Calculated properties

Mg2GeSiN4 in I-4 / HSE06@PBE / computed band gap 4.8 eV
defect chalcopyrite Ga2CdSe4 in I-4, tetragonal, +2% biaxial strain in the (110) plane / HSE06@PBE / computed band gap 2.1 eV [expt.: unstrained Ga2CdSe4 (defect chalcopyrite, I-4): band gap 2.43 eV (298 K)]
MoNb2TiN4 in P3m1, trigonal, -0.5% biaxial strain in the (11-20) plane / r2SCAN / computed band gap 0.0 eV
ordered Si0.5Ge0.5C7 in Imm2, orthorhombic, -0.75% biaxial strain in the (100) plane / HSE06@PBE / computed band gap 2.7 eV
SnO2 in P42/nmc / r²SCANh / computed band gap 2.3 eV [expt.: SnO2 (rutile, P42/mnm): band gap 3.54 eV (298 K, direct)]
HfSiC2 in P3m1, trigonal / HSE06 / computed band gap 1.9 eV
InGaO3 in R3c, -3% biaxial strain in the (11-20) plane / PW91 / computed band gap 1.4 eV [expt.: unstrained InGaO3 (β-Ga2O3 type, C2/m): band gap 3.3 eV (approximate)]
Si3C in P3m1, trigonal, +0.8% biaxial strain in the (0001) plane / PBEsol / computed band gap 0.0 eV